Zr₅K₄O₁₂ (space group P3̄m1, no. 164), cesium substitutional on potassium (site 2 of 2), 1 in 8 by r2SCAN+D3(BJ) => substitution energy 0.71 eV
SnIn₃Zn₄Ba₂ (space group C222, no. 21), gallium substitutional on zinc (site 2 of 3), 1 in 12 by SevenNet-0 (machine-learned potential) => substitution energy -0.16 eV